Simulation summary

1. cassiterite (tin(IV) oxide), (110) surface, film thickness 13.5 Å: PBEsol ionization energy 7.5 eV; vs experiment: SnO2 (P42/mnm): ionisation energy = 8.6 eV
2. (11-20) AISe surface (P3m1, trigonal), film thickness 8.6 Å: PBEsol ionization energy 5.5 eV
3. Al2O3 (R-3), (11-20) surface, 4.8 Å film: PBEsol ionization energy 7.0 eV
4. Mo<sub>2</sub>SSe<sub>3</sub> (P2/m, monoclinic), free-standing 2D crystal, 2 ML: PBE ionization energy 5.3 eV
5. MoPtS3Se (Pm), sheet, 3 layers: r2SCAN+rVV10 ionization energy 5.7 eV
6. (010) InGa<sub>3</sub>AlAs<sub>5</sub> surface (Cm, monoclinic), film thickness 4.1 Å: PBE ionization energy 5.3 eV
7. zinc-blende CuCl (F-43m), (110) surface, 5.6 Å film: PBEsol ionization energy 5.4 eV
8. Bi<sub>5</sub>SbTe<sub>9</sub> (Cm, monoclinic), free-standing 2D crystal, 1 ML: r2SCAN+D4 ionization energy 5.4 eV
9. CdSe, (10-10) film, about 8 Å thick, with S for the outermost Se: HSE06 ionization energy 6.6 eV
10. (10-10) h-BN-type magnesium monoxide surface, film thickness 18.3 Å: rSCAN ionization energy 5.6 eV; vs experiment: MgO (Fm-3m): ionisation energy = 6.7 eV (MIES)
11. (001) lead metagermanate surface (C2/m, monoclinic), film thickness 6.7 Å: LDA ionization energy 6.1 eV
12. (11-20) O3-type sodium thiochromite surface, film thickness 5.3 Å: HSEsol (remark: doubtful: the cells may be in different spin or electronic states, so their differences needn't come from the stated change) ionization energy 4.6 eV
13. KNaSe (F-43m), (110) surface, 7.7 Å film: PBE+D3(BJ) ionization energy 3.6 eV
14. HfSn2SSe5 (Cm), sheet, 1 layer: rev-vdW-DF2 (remark: doubtful) ionization energy 6.0 eV
15. InAlCTe (R3m), (11-20) surface, 7.7 Å film: revTPSS ionization energy 4.9 eV
16. BiSbTe3 (R3m), sheet, 1 layer: LDA (remark: doubtful) ionization energy 5.3 eV